First-principles data

- Cs2TiSnW2O8(AsO4)2 (P1): r2SCAN high-frequency dielectric constant ε_∞ (r2SCAN) 2.95
- RuTcY (Ima2): r2SCAN signed distance to the hull of all other phases (positive above) 15 meV/atom, density of states at the Fermi level 0.81 per eV per atom